1. CdZn4Se4Te (space group I-4m2): DFT-PBEsol Debye characteristic temperature from elastic data 240.1 K
2. D019 WIr3(10-10) surface, 4.8 Å thick film: DFT-HSE06 (remark: doubtful) electronic density of states near the Fermi level (within about 0.2 eV) 0.745 states/eV per atom
3. CaCo2Si2N (space group I4/mmm, No. 139), P on the N site, 1 in every 5 substituted: optPBE-vdW (remark: doubtful: it includes the strain energy of another functional's geometry) substitutional energy 2.40 eV
4. SrZnBiSb(100) surface (space group I4/mmm, No. 139), 4.5 Å thick film: DFT-r2SCAN average nearest-neighbor distance 2.947 angstrom, distance between the top and bottom atomic planes of the slab 7.725 angstrom, min. internuclear distance 2.677 angstrom
5. Mg2Pd3Si (space group R-3m, No. 166), neutral vacancy on the Si sublattice, 24-atom simulation cell, with respect to the elemental phases: DFT-HSE06 (remark: doubtful: it includes the strain energy of another functional's geometry) formation enthalpy 2.60 eV
6. Ta3W2N5 (space group Amm2, No. 38): DFT-r2SCAN unit-cell parameter a 2.877 angstrom, lattice constant b 2.909 angstrom, lattice parameter c 25.15 angstrom
7. SrH4N2(001) surface (space group I41/amd, No. 141), 10.9 Å thick film: DFT-r2SCAN computed band gap 2.57 eV
8. Sr2AgGe2(001) surface (space group C2/m, No. 12), 9.8 Å thick film: DFT-PBEsol surface energy 0.92 J/m2